MgC2 (P42/mnm), Br substituting for Mg, 1 in 16 / WC (remark: doubtful) / computed maximum gap around the Fermi energy: 1.098 eV
MgZn2WO6 (R3, No. 146), neutral vacant oxygen site (4-fold site), supercell size: 40 atoms / HSE06 / computed maximum gap around the Fermi energy: 2.094 eV / computed energy separation between the highest filled and lowest empty states: 2.094 eV